DFT results

We ran PBEsol on HSE06 geometries on a Mg(B)-V(N) pair in h-BN (lattice parameters fixed at measured values, defect charge +1, total spin 1/2, approximate point group Cs) and found that its total spin-up minus spin-down population of the B atoms is 0.06 electrons, its total spin-up minus spin-down population of the Mg atoms is 0.01 electrons and its total spin-up minus spin-down population of the N atoms is 0.93 electrons.
When B on C's site next to P on Si's site in 3C-SiC (F-43m) (3C polytype, charge +1, spin 1/2, about Cs symmetry) is calculated with DD-PBE0 on HSE06 geometries (remark: probably depends on the cell's size), the total spin-up minus spin-down population of the B atoms is 0.29 electrons, the total spin-up minus spin-down population of the C atoms is 0.53 electrons, the total spin-up minus spin-down population of the P atoms is 0.01 electrons and the total spin-up minus spin-down population of the Si atoms is 0.18 electrons.